Q: What does DFT-r2SCAN give for CaMg₆Ga (space group Amm2)?
A: The imaginary part of the interband dielectric function at 3 eV is 4.7 and the imaginary part of the interband dielectric function at 5 eV is 1.7.

Q: What does r²SCAN+rVV10 give for LiAlBr₄ (lithium aluminum tetrabromide) (space group P4̄2c)?
A: The absolute value of the nuclear quadrupole coupling constant of aluminum is 0.426 MHz, the highest NQR transition frequency for Al is 0.122 MHz, the Vzz(Br) is 27.2 ×10²¹ V/m², the η of the EFG at Br is 0.32, the absolute value of the nuclear quadrupole coupling constant of bromine is 203 MHz and the highest NQR transition frequency for Br is 103 MHz.